gaseous MoF5(NiPr2) (name: (diisopropylamido)pentafluoromolybdenum) was studied in ωB97M-V//ωB97X-D3(BJ), where its N 2p AO contribution to the ionized MO (vertical ionization) equals 47 %, its Mo 4d AO contribution to the ionized MO (vertical ionization) equals 17 %, its C 2p AO contribution to the ionized MO (vertical ionization) equals 16 %, its F 2p AO contribution to the ionized MO (vertical ionization) equals 15 % and its r.m.s. radius of the orbital that loses an electron on vertical ionisation equals 1.9 Å.
Within ωB97M-V//ωB97X-D3(BJ), gaseous YH(NMe2)2 (name: bis(dimethylamido)hydridoyttrium) is found to have a N 2p AO contribution to the ionized MO (vertical ionization) of 71 %, a H 1s AO contribution to the ionized MO (vertical ionization) of 18 %, an Y 4d AO contribution to the ionized MO (vertical ionization) of 5 % and a r.m.s. radius of the orbital that loses an electron on vertical ionisation of 1.7 Å.